Calculated properties

IrNiAs in No. 129
functional: revPBE
remark: doubtful: the average over energy may be far from the value at the Fermi level itself, and can even change the other way
electronic DOS in a window of about ±0.4 eV centered on the Fermi energy: 0.251 states/eV per atom

HfTiN in No. 31, neutral missing titanium atom (VTi), 24-atom cell
functional: DFT (PBE)
electronic DOS in a window of about ±0.4 eV centered on the Fermi energy: 0.587 states/eV per atom

Ta2W2S7Se in No. 156
functional: PBE+D3(BJ)
electronic DOS in a window of about ±0.4 eV centered on the Fermi energy: 0.324 states/eV per atom

CoPt2Cu in No. 47, neutral missing copper atom (VCu), 32-atom cell
functional: DFT (PBEsol)
electronic DOS in a window of about ±0.4 eV centered on the Fermi energy: 0.977 states/eV per atom
spin polarization near the Fermi level: -46.77 %
total magnetic moment per cell: 21.77 μB
max. atomic spin moment ms: 2.064 μB